DFT results

a CuInP2S6-type monolayer of CuInP2Se6, at +2% biaxial strain, uniform polarization reversal at fixed lattice / HSE06 on r2SCAN+rVV10 geometries (remark: not checked against measurements; not at this method's own saddle) / uniform polarization reversal barrier 155.46 meV per 10-atom cell
α-cristobalite SiO2(101) surface with 4.9 single silanols/nm², etch step (*O)TiF3 + H2O(g) → *OH + TiF3(OH)(g) (H2O breaking the last Ti-O back bond; once the site has reacted with 2 HF; Ti in place of the reacting Si atom; the site also has a dative bond to *OH), 1.63 nm² cell / HSE06-D3(BJ)//r2SCAN+rVV10 with a ωB97M-V cluster correction (remark: r2SCAN+rVV10 missed its lab check on barriers; a higher saddle may lie on the way; the saddle covers only a later part of the step) / Ea (from the adsorbed state) 1.04 eV / transition-state energy relative to the separated reactants 0.47 eV / overall reaction barrier, taken as the greatest climb from any state to a later one on the energy profile including desorption 1.43 eV
clean GaN(10-10) surface, O atom (bonded to C; O-C 1.14 Å; one of 2 alike) of intact adsorbed W(CO)6, coverage 1.01 per nm² / HSE06 ΔSCF on r2SCAN+rVV10 geometries (remark: its lab check passed, but had no case like this; at best metastable, as a reacted form is lower; less sure, as electrons probably drifted into a level that the hole pulls down) / O 1s core ionization energy (relative to the vacuum level of the surface with no adsorbate, calibrated using one experimental peak) 539.35 eV
Rh in Fm-3m, randomly placed W atoms on Rh sites, 12.0 per 100 lattice sites, atoms at rest, averaged over directions / r2SCAN + Kubo-Greenwood on PBEsol geometries / ρ0 29.7 uOhm cm / ratio of residual resistivity ρ0 to defect content 2.5 μΩ cm per % of sites